r2SCAN ΔSCF gives Mg on Ga's site next to Te on P's site in zinc-blende GaP (space group F-43m) (charge 0, atom: Te with 3 Ga at 2.61 Å and 1 Mg at 2.72 Å, part of the defect) (remark: such values missed their lab check, which had only other elements; one k-point can split like atoms by about 0.3 eV) a Te 3d core-level binding energy shift relative to substitutional Te on the P site in charge state +1 of -0.55 eV, an initial-state term of ΔE$_{B}$(Te 3d) (reference: Te on the P site, defect charge +1) of -0.65 eV and a final-state component of the Te 3d CLS (vs. Te_P with q = +1) of 0.10 eV.
HSE06 ΔSCF on r2SCAN geometries predicts that a complex of a substitutional Bi impurity and a substitutional Te impurity in diamond cubic Si (charge +1, atom: Te with 6 Si at 2.55 to 3.18 Å and 1 Bi at 3.23 Å, part of the defect) (remark: such values missed their lab check, which had only other elements; one k-point can split like atoms by about 0.3 eV) has a Te 3d core-level binding energy shift relative to substitutional Te on the Si site in charge state +2 of -1.32 eV.
HSE06 ΔSCF on r2SCAN geometries gives a complex of a Na dopant on a Cd site and a Te vacancy in zincblende CdTe (space group #216) (charge +1, atom: Te with 3 Cd at 2.79 to 2.81 Å and 1 Na at 2.95 Å, 3.0 Å from the defect) (remark: such values missed their lab check, which had only other elements) a Te 3d core-level shift relative to the perfect crystal of -0.14 eV.